{"formula": "antiperovskite Rb3AuO", "sg": "Pm-3m", "case": "holes", "xc": "r2SCAN + spin-orbit coupling", "remark": "The undoped crystal's own electrons and holes change the coefficient by 10 μV/K or more up to 10¹⁹ per cm³ at 300 K, up to 10²⁰ at 600 K and up to 10²¹ at 900 K, and the second set's often at heavier doping and lower temperature too. Those values, of which some even have their sign reversed, hang on the gap, and on giving electrons and holes the same relaxation time. r2SCAN usually makes a gap too narrow. HSE06 gives these bands a gap of 0.94 eV", "Seebeck coefficient at 600 K (doping 1e+18 per cm³) [μV/K]": -93, "Seebeck coefficient at 600 K (doping 1e+19 per cm³) [μV/K]": -64, "Seebeck coefficient at 600 K (doping 1e+20 per cm³) [μV/K]": 208, "Seebeck coefficient at 600 K (doping 1e+21 per cm³) [μV/K]": 225}
{"formula": "magnesium tetraboride", "sg": "Pnma, orthorhombic", "case": "holes", "xc": "r2SCAN + spin-orbit coupling", "remark": "The undoped crystal's own electrons and holes change the coefficient by 10 μV/K or more up to 10¹⁸ per cm³ at 600 K and up to 10¹⁹ at 900 K, and the second set's often at heavier doping and lower temperature too. Those values hang on the gap, and on giving electrons and holes the same relaxation time. r2SCAN usually makes a gap too narrow. HSE06 gives these bands a gap of 0.67 eV", "Seebeck coefficient at 600 K (doping 1e+18 per cm³) [μV/K]": 263, "Seebeck coefficient at 600 K (doping 1e+19 per cm³) [μV/K]": 251, "Seebeck coefficient at 600 K (doping 1e+20 per cm³) [μV/K]": 92}
{"formula": "Ag2HgGeS4", "sg": "I-42m", "case": "holes", "xc": "HSE06 + spin-orbit coupling", "Seebeck coefficient at 600 K (doping 1e+18 per cm³) [μV/K]": 705, "Seebeck coefficient at 600 K (doping 1e+19 per cm³) [μV/K]": 508, "Seebeck coefficient at 600 K (doping 1e+20 per cm³) [μV/K]": 316, "Seebeck coefficient at 600 K (doping 1e+21 per cm³) [μV/K]": 152}
{"formula": "CuGa3As2Te2", "sg": "P-4m2", "case": "electrons", "xc": "HSE06 + spin-orbit coupling", "Seebeck coefficient at 600 K (doping 1e+18 per cm³) [μV/K]": -433, "Seebeck coefficient at 600 K (doping 1e+19 per cm³) [μV/K]": -246, "Seebeck coefficient at 600 K (doping 1e+20 per cm³) [μV/K]": -106}